[r2SCAN+rVV10] HfNi₂Ge₂ (100) [#139], 7.6 Å slab: density of states within about 0.2 eV of the Fermi level = 0.841 states/eV per atom
[vdW-DF2] In₂Co, (101) surface slab, approximately 8 Å thick: density of states within about 0.2 eV of the Fermi level = 0.869 states/eV per atom